1. Tl5BiS4 (space group C2/m, monoclinic): HSE calculated band gap 0.84 eV
2. Ta3VMn4 (space group P4/mmm, tetragonal): r²SCAN mean interband ε2 from 800 to 2500 nm 29